Calculated properties

DFT-HSE06 gives a Ge dangling bond (backed by two Si and one Ge) with added SH near the interface of SiO2 on relaxed Si0.25Ge0.75(001) (1.4 Å into the Si0.25Ge0.75 from interface 1) (remark: one site in one model; the site was built around H, so may be tight; a lower structure may be missing; its depth differs with its charge; not checked against measurements) a passivation reaction energy (negative if exothermic) exchanging atoms with orthorhombic S8 and H2 molecules (Fermi level at mid-gap of Si0.25Ge0.75) of -0.62 eV and a passivation reaction energy (negative if exothermic) from H2S, releasing 1/2 H2 (Fermi level at mid-gap of Si0.25Ge0.75) of -0.19 eV.